We ran HISS on Mg substituting for Ag in Au5Ag (space group P4/mmm) (1 in 4) and found that its mean density of states in a window of roughly ±0.4 eV centred on EF is 0.230 states/eV per atom.